compound	space group	functional	transverse speed of sound in a polycrystal [km/s]	elastic Debye temperature [K]
YSc2AlN4	C2/m, no. 12	PBE	5.168	750.4